With r2SCAN, we obtain for HfTaSb (I4/mmm) a Hf–Sb nearest-neighbor distance of 2.90 Å and a shortest Ta–Ta bond length of 2.91 Å.
Calculations on MgCu (Pm-3m) with r2SCAN yield a Mg–Cu nearest-neighbor distance of 2.70 Å.
With r2SCAN, we obtain for RbHSO4 (No. 14) a H–O nearest-neighbor distance of 1.00 Å, a S–O nearest-neighbor distance of 1.45 Å and a Rb–O nearest-neighbor distance of 2.91 Å.
With r2SCAN, we obtain for TiAu2Zn (Fm-3m) an Au–Zn nearest-neighbor distance of 2.76 Å and a Ti–Au nearest-neighbor distance of 2.76 Å.
Calculations on VWRh6 (P4/mmm) with r2SCAN yield a shortest Rh–Rh bond length of 2.68 Å, a V–Rh nearest-neighbor distance of 2.68 Å and a W–Rh nearest-neighbor distance of 2.69 Å.
With r²SCAN+rVV10, we obtain for C14H19NO5 (No. 2) a H–O nearest-neighbor distance of 0.97 Å, a C–H nearest-neighbor distance of 1.09 Å, a C–O nearest-neighbor distance of 1.20 Å, a shortest C–C bond length of 1.21 Å and a C–N nearest-neighbor distance of 1.39 Å.
Calculations on YSnF7 (No. 4) with r2SCAN yield a Sn–F nearest-neighbor distance of 1.96 Å and an Y–F nearest-neighbor distance of 2.16 Å.
Calculations on Au10ZnIn6 (No. 12) with r2SCAN yield an Au–Zn nearest-neighbor distance of 2.57 Å, an Au–In nearest-neighbor distance of 2.72 Å and a shortest Au–Au bond length of 2.78 Å.
With r2SCAN, we obtain for Mg2(AsO4)F (No. 9) an As–O nearest-neighbor distance of 1.67 Å, a Mg–F nearest-neighbor distance of 1.95 Å and a Mg–O nearest-neighbor distance of 2.01 Å.
With r2SCAN, we obtain for Sr5PtAg2 (No. 15) a Sr–Pt nearest-neighbor distance of 2.98 Å and a Sr–Ag nearest-neighbor distance of 3.22 Å.
With r2SCAN, we obtain for LuNiSn4 (No. 65) a Ni–Sn nearest-neighbor distance of 2.64 Å, a shortest Sn–Sn bond length of 2.97 Å and a Lu–Sn nearest-neighbor distance of 3.16 Å.
With r²SCAN+rVV10, we obtain for Tl2AgAsSe4 (P1) an As–Se nearest-neighbor distance of 2.34 Å, an Ag–Se nearest-neighbor distance of 2.58 Å and a Tl–Ag nearest-neighbor distance of 3.14 Å.
With r2SCAN, we obtain for NbFeRh2 (P4/mmm) a Fe–Rh nearest-neighbor distance of 2.70 Å and a Nb–Rh nearest-neighbor distance of 2.70 Å.
With r2SCAN, we obtain for SrIrPdGaSn (No. 129) an Ir–Ga nearest-neighbor distance of 2.50 Å, a Pd–Ga nearest-neighbor distance of 2.59 Å, a Pd–Sn nearest-neighbor distance of 2.72 Å and a Sr–Ir nearest-neighbor distance of 3.27 Å.
With r²SCAN+U, we obtain for CuTi(PO4)2 (No. 11) a P–O nearest-neighbor distance of 1.50 Å, a Cu–O nearest-neighbor distance of 1.87 Å and a Ti–O nearest-neighbor distance of 1.90 Å.
With r2SCAN, we obtain for Ni10ZnP3 (No. 164) a Ni–P nearest-neighbor distance of 2.18 Å, a shortest Ni–Ni bond length of 2.24 Å and a Ni–Zn nearest-neighbor distance of 2.35 Å.